First-principles data

| compound | case | functional | remark | result |
|---|---|---|---|---|
| InGaZnO₄ (amorphous, low density, 4.75 g/cm³) | In atom (neighbours O at 2.07, 2.08, 2.15, 2.18 and 2.36 Å; nearest metal Zn at 3.04 Å; 2.5 Å from the defect) at an O vacancy (charge +1; the missing O was bonded to 2 In and 1 Zn; nearest metals In at 2.0 Å, In at 2.5 Å, Zn at 2.7 Å, Ga at 3.3 Å and In at 3.6 Å) | HSE06 on r2SCAN geometries | a learned potential made the glass; this form is never the stable one in HSE06 | s-like net spin within the atom's PAW radius 0.001 electrons; p contribution to the atom's net spin in its projector augmented-wave (PAW) sphere 0.000 electrons; n_d↑ − n_d↓ in the atom's PAW sphere 0.001 electrons |
| amorphous HfO2 with 6.7 OH per nm² | reaction O-H* + Hf(NMe2)4 → O-Hf(NMe2)3* + HNMe2 (Hf(NMe2)4 = tetrakis(dimethylamido)hafnium) at a full inhibitor layer of trimethoxy(propyl)silane (bound by Si(nPr)(OMe)3 + H* → SiC5H13O2* + CH4O; 2.5 per nm²), 1.19 nm² cell | r2SCAN+rVV10 | not checked against measurements; one patch of a glass that a learned potential made | ΔE_rxn (separated reactants → adsorbed products) 0.55 eV; energy of the separated products relative to the separated reactants 0.44 eV |
| amorphous SiO₂ with 4.1 OH per 100 Å² of surface | reaction O-H* + HfCp(NMe2)3 → O-Hf(C5H5)(NMe2)2* + HNMe2 (HfCp(NMe2)3 = (cyclopentadienyl)tris(dimethylamido)hafnium) at a full inhibitor layer of trimethoxy(phenyl)silane (bound by SiPh(OMe)3 + H* → SiC8H11O2* + CH4O; 2.1 per nm²), 1.45 nm² cell | r2SCAN+rVV10 | not checked against measurements; one patch of a glass that a learned potential made; the slab has a lower form | ΔE_rxn (separated reactants → adsorbed products) -0.04 eV; energy of the separated products relative to the separated reactants -0.22 eV |
| Si(110), with one H on each top Si atom | Si2H6 adsorbed, 1.25 nm² cell | r2SCAN+rVV10 | - | shortest distance from the molecule's Si to the surface's H 3.03 Å |